DFT results

| formula | case | functional | remark | ΔBE(Zn 2p) relative to the Zn mean in the defect-free film [eV] |
|---|---|---|---|---|
| amorphous InGaZnO4 | Zn atom (neighbours O at 2.00, 2.02, 2.03 and 2.44 Å; H at 1.59 Å; nearest metal Zn at 2.85 Å; 1.59 Å from the defect) at interstitial H (charge -1; as H on metal; nearest metals Zn at 1.6 Å, In at 2.1 Å, Zn at 2.8 Å, In at 3.0 Å and Ga at 3.3 Å) | r2SCAN ΔSCF | not checked against measurements; a learned potential made the glass; usually not the lowest form at this charge; without the cell's charged background, about 0.2 eV higher per unit of positive charge | 0.07 |